Compound; Space group; System; Functional; Remark; Result
LiTlHPO3; C2; -; r2SCAN+rVV10; -; "layer electron affinity 1.29 eV; layer thickness between outermost nuclei 5.34 Å; layer spacing in the crystal 7.10 Å; shortest contact between layers 2.80 Å"
AlB2-type ScB2; P6/mmm; isolated Mn solute atom; r2SCAN; "it replaces Sc; with a chemical potential of -2.66 eV for the replaced atom"; heat of solution from its element -0.70 eV